r2SCAN linear response run on Co2PtS3 [P-4m2], transition: Néel finished: Curie-Weiss temperature by linear response = -598 K
r2SCAN+U run on CaMnCl4 [Fdd2, #43] finished: largest atomic moment = 4.50 μB, magnetisation = 0.00 T, lead of parallel spins over the best other order = -12 meV per magnetic atom
r2SCAN+rVV10 run on Cd3PCl3 [Pm-3m] finished: formation energy = -0.92 eV per atom
DFT (r2SCAN) run on NaLi(BF4)2 [C2/m, #12] finished: density = 2.52 g/cm³, energy above competing phases = 2 meV/atom, cohesive energy = 5.01 eV/atom